wurtzite AlN, gold-on-aluminum substitution, charge -2 by r2SCAN + T-matrix (remark: not checked against measurements; the defect's scattering is probably a little low; a weak resonance can come from the cell's size; rough, as an atom is too loosely held to be harmonic) => phonon-scattering resonance frequency f$_{res}$ 0.92 THz
amorphous In-Ga-Zn oxide (In:Ga:Zn = 3:1:2), O atom (of a hydroxyl; neighbours In at 2.13 Å (which has 5 O), In at 2.16 Å (6 O); H at 0.973 Å; 0.97 Å from the defect) at interstitial H (charge +1; as a hydroxyl; nearest metals In at 2.6 Å, In at 2.7 Å, Ga at 2.9 Å, In at 3.0 Å and Ga at 3.1 Å), 1 eV broadening, energy scale calibrated to ZnO's measured peak by LAK with a full core hole on r2SCAN geometries (remark: not checked against measurements; a learned potential made the glass) => O K-edge XAS cross section at the maximum of the sole peak 1.45 Mb
D022 VNi3 in I4/mmm, r2SCAN structure by HSE06 + Boltzmann transport with a constant mean free path (remark: the same calculation in r2SCAN missed its lab check) => Hall carrier concentration n$_H$ at 295 K (from the magnitude of the mean R$_H$) 5.18 ×10²² cm⁻³, μ$_H$/λ at 295 K (mean free path λ in nm) 0.968 cm2/V·s
the aqueous cleavage of the Si-N bond of Si(OH)3-NHSiH3 (a cluster model of silicon nitride) by F⁻ with NH4⁺, 3 further explicit waters, etchant at 1 mol/L, its parts already together, associative path by ωB97M-V/C-PCM//B3LYP-D4 (remark: this method missed its lab check; the change with temperature is unreliable; ωB97M-V's Si-N barriers are far below those from measured etch rates) => common logarithm of the transition-state theory (TST) rate per bond per second with 1 molar pre-associated etchant at 80 °C 5.3
β-Si3N4(0001) with 6.0 OH and 6.0 NH per nm², etch step (*N)2(*NH)Si(OH) + HF(g) → (*N)2(*NH)SiF + H2O(g) (HF replacing OH, with a neighbouring group of the surface as the proton's relay), 1.50 nm² cell by rev-vdW-DF2//r2SCAN+rVV10 (remark: not checked against measurements; the surface is metastable, as it has a lower form) => binding energy of the reactant to the surface (negative if bound) -0.54 eV, energy of reaction for infinitely separated reactants and products -0.27 eV, relative energy of the adsorbed product state (separated reactants = 0) -0.77 eV, E$_{des}$ of the gaseous product 0.49 eV
a-InGaZnO$_4$ (cooling rate 3 K/ps), O atom (neighbours Ga at 1.81 Å (which has 4 O), Zn at 1.95 Å (4 O), In at 2.19 Å (6 O); H at 2.20 Å; 2.2 Å from the defect) at interstitial H (charge 0; as H on metal; nearest metals Zn at 1.7 Å, Ga at 2.1 Å, Zn at 2.8 Å, Ga at 3.2 Å and In at 3.4 Å) by LAK on r2SCAN geometries (remark: a learned potential made the glass; this form is never the stable one in HSE06) => ¹⁷O a$_{iso}$ -39.1 MHz, ¹⁷O hyperfine tensor eigenvalue closest to zero -21.5 MHz, intermediate-magnitude principal value of the ¹⁷O hyperfine tensor -21.7 MHz, largest-magnitude principal value of the ¹⁷O hyperfine tensor -74.2 MHz
clean Rh(111), C atom (in C8H10O2Ru; bonded to 3 C and Ru; one of 2 alike) of the adsorbed product of the step Ru(dmbd)(CO)3 → Ru(dmbd)(CO)2* + CO* (dmbd = 2,3-dimethylbutadiene), coverage 1.01 per nm² by r2SCAN on r2SCAN+rVV10 geometries (remark: the product may have lower forms; a charge-transfer final state, so the main line may lie higher) => C Bader charge (core-hole state, incl. hole charge) -1.21 e, extra electrons in the adsorbate's Bader volumes with the core hole relative to the ground state (overestimate of charge transfer) 0.84
reaction cyclo[CH2CH2CH2CHCH2CH2CHCH]* → cod* + H* on Si-terminated IrSi(011) (axes b < a < c), cod: 1,5-cyclooctadiene by harmonic transition-state theory on RPBE//rev-vdW-DF2 => log10 k$_{fwd}$ (s⁻¹) at 200 °C 1.8, log10 k$_{fwd}$ (s⁻¹) at 300 °C 3.8, log10 k$_{fwd}$ (s⁻¹) at 400 °C 5.2, 300 °C reverse rate constant per site at unit coverages, log10(k/s⁻¹) 8.9
SrTiO$_3$ crystallized in a perovskite lattice, (001) film at -3% biaxial strain, space group I4cm by DFT-PBEsol (remark: not checked against measurements) => lowest zone-centre optical mode frequency (20-atom cell, LO–TO splitting neglected) 107 cm⁻¹, maximum zone-center optical frequency ω$_{max}$ for the 20-atom cell excluding LO-TO splitting 846 cm⁻¹
bare Au(111), ordered monolayer of the thiol C6HF5S (R-SH → RS* + ½ H2, R = pentafluorophenyl), 3.92 molecules per nm², 2 per cell by rev-vdW-DF2 (remark: this kind of calculation missed its lab check; without the metal adatoms that real thiolates bind; such changes were mostly too negative; without the herringbone reconstruction) => work function change upon coating 0.32 eV
Ba$_3$Pb$_5$ in No. 63, r2SCAN structure, axes b < a < c by LAK => Sharvin conductance per unit area through the (111) plane 0.195 ×10¹⁵ S/m²
N_O defect in a-In-Ga-O (In/Ga = 2/1), at an O site originally bonded to Ga at 1.85 Å, Ga at 1.87 Å, In at 2.30 Å, Fermi level at the conduction band minimum, against ½N2 and ½O2 by HSE06 (relaxed in HSE06) (remark: a learned potential made the glass; not checked against measurements, and a related check on crystals missed; one site in one model; may include the glass's own relaxation; the glass itself moved as HSE06 relaxed it) => energy required to form the defect in charge state +1 5.23 eV, energy required to form the defect in charge state 0 4.57 eV, energy required to form the defect in charge state -1 4.25 eV
NCCN adsorbed on the Ir (111) facet by r2SCAN+rVV10//rev-vdW-DF2 (remark: the same calculation in rev-vdW-DF2 missed its lab check) => formation energy (gas-phase references: NH$_3$, CH$_4$, H$_2$) 5.77 eV
gaseous HfF(NH2), name: amidofluorohafnium by ωB97M-V//ωB97X-D3(BJ) (remark: not checked against measurements) => negative-ion vertical detachment energy 0.49 eV
(Al, Ta) co-doped rutile TiO$_2$ with 1 Al and 1 Ta on Ti sites in 8 formula units, lowest arrangement found, (110) film clamped to the lattice of SnO2, space group Cm, the ideal rutile cell's axes a ≤ b by PBEsol on r2SCAN+rVV10 geometries (remark: not checked against measurements; functionals give different space groups; for one orientation of the dopants) => average BEC of Ta along a 6.80 e, average Z*$_{bb}$(Ta) 6.80 e, site-averaged BEC of Ta along c 6.45 e, average BEC of O along a -2.75 e, average Z*$_{bb}$(O) -2.75 e, site-averaged BEC of O along c -2.89 e
isolated neutral Si–Au atom pair, lowest electronic state found, relative to the separate atoms by scalar-relativistic Hartree-Fock (remark: not checked against measurements) => interatomic potential energy U(r) at r = 2 Å -0.315 eV